Q: What does PBEsol give for ordered TiSi0.5Ge0.5 (P2/m) (biaxially strained by +3% in the (001) plane, cell otherwise fixed)?
A: The density of states within about 0.2 eV of the Fermi level is 0.584 states/eV per atom, the energy relative to the unstrained cell is 25.92 meV/atom and the mean in-plane stress, positive in tension is 8.711 GPa.

Task: estimate the AM05 result for FeRuBi2O6 (R3).
Answer: density of states within about 0.2 eV of the Fermi level 0.664 states/eV per atom, spin polarisation near the Fermi level 21.21 % and largest spin moment on one atom 3.639 μB

Q: What does PBEsol give for NiAl3N (Pm-3m) (using the Fe3NiN cell parameters) (remark: doubtful)?
A: The density of states within about 0.2 eV of the Fermi level is 0.236 states/eV per atom.

Q: What does rev-vdW-DF2 give for Ge3C2 (Imm2) (using the Si3C2 cell parameters)?
A: The density of states within about 0.2 eV of the Fermi level is 0.126 states/eV per atom.

Task: estimate the PBEsol result for W2TiGeSi5 (I4mm) (+3% biaxial strain in the (001) plane).
Answer: density of states within about 0.2 eV of the Fermi level 0.260 states/eV per atom, energy relative to the unstrained cell 31.58 meV/atom and mean in-plane stress, positive in tension 11.64 GPa

Task: estimate the PW91 result for Ni3Pd2RuFe2 (Pmm2) ((010) plane strained biaxially by +1.5%).
Answer: density of states within about 0.2 eV of the Fermi level 0.957 states/eV per atom, spin polarisation near the Fermi level -21.79 % and largest spin moment on one atom 3.112 μB

Q: What does r2SCAN give for VTiCN (R3m) (-1.5% uniaxial strain along [0001])?
A: The density of states within about 0.2 eV of the Fermi level is 0.393 states/eV per atom and the mean Fermi velocity is 4.656 10⁵ m/s.

Task: estimate the r2SCAN result for SnNbCa2O6 (P4/mmm) (using the Sr2NbSnO6 cell parameters).
Answer: density of states within about 0.2 eV of the Fermi level 0.333 states/eV per atom